{"compound": "Ba3SnSb2O9", "space_group": "P-3m1", "method": "HSE06", "calculated band gap including spin-orbit coupling [eV]": 0.00}
{"compound": "orthorhombic C10H6F3N", "space_group": "P2_12_12_1, #19", "method": "r²SCAN+rVV10", "heat of formation [eV atom⁻¹]": -0.3}
{"compound": "TaO", "space_group": "Pm-3m", "method": "r²SCAN", "N_5d(EF) of Ta in states/(eV·Ta atom)": 0.46, "N_2p(EF) of O in states/(eV·O atom)": 0.025}
{"compound": "Li2FeAlO4", "space_group": "Pc", "method": "r²SCAN+U", "hole effective mass at 4° from the c axis [m₀]": 3.7, "mh* (∥ b) [m₀]": 7.4, "hole effective mass at 4° from the normal to the bc plane [m₀]": 23}
{"compound": "MgCo4O8", "space_group": "C2/m", "method": "HSE06", "size of the largest magnetic moment inside any cobalt atomic sphere [μB]": 1.00}
{"compound": "monoclinic C13H9BrF3N", "space_group": "P2_1/m, #11", "method": "r²SCAN+rVV10", "n-type DOS effective mass [m₀]": 3.0, "conduction band effective density of states Nc at 300 K [per cm³]": 1.3e+20, "E_CB2 − E_CB1 [eV]": 0.15, "effective mass of holes [m₀]": 4.2, "mh* (DOS) [m₀]": 5.6, "effective density of states for holes at T = 300 K [per cm³]": 3.3e+20}
{"compound": "rhombohedral K4La3PuO8", "space_group": "R-3m, #166", "method": "r²SCAN+U", "lanthanum electric field gradient (Vzz) [×10²¹ V/m²]": 19.1, "La quadrupolar asymmetry parameter ηQ": 0.11, "La NQCC (absolute value) [MHz]": 95.0, "highest NQR transition frequency for La [MHz]": 20.3}
{"compound": "ThNI", "space_group": "P4/nmm", "method": "r²SCAN+rVV10", "mean atoms-in-molecules (AIM) charge on Th [e]": 2.41, "mean atoms-in-molecules (AIM) charge on N [e]": -1.72, "mean atoms-in-molecules (AIM) charge on I [e]": -0.69}
{"compound": "hexagonal Nb2CoGa3", "space_group": "P6_3/mmc, #194", "method": "r²SCAN", "Ga 4p orbital occupancy per atom": 2.3, "band center ε_4p − EF of occupied Ga states [eV]": -4.15}
{"compound": "Ni2In-type MnFeGe", "method": "r²SCAN", "net magnetization [T]": 1.68, "Fermi-level spin polarization [%]": -37}
{"compound": "triclinic C11H11F3N2O4S", "space_group": "P-1, #2", "method": "r²SCAN+rVV10", "me* at 8° from c [m₀]": 12, "conduction-band effective mass at 5° from the a axis [m₀]": 33}
{"compound": "monoclinic Sr2NiNbO6", "space_group": "C2/m, #12", "method": "r²SCAN+U", "Ni 3d orbital occupancy per atom": 8.0, "band center ε_3d − EF of occupied Ni states [eV]": -3.47, "Nb 4d orbital occupancy per atom": 2.6, "band center ε_4d − EF of occupied Nb states [eV]": -4.18, "O 2p orbital occupancy per atom": 5.1, "band center ε_2p − EF of occupied O states [eV]": -2.70}